DD-r2SCANH with spin-orbit coupling predicts that Zn3BN3 (space group P63/m) has a theoretical energy band gap of 2.66 eV.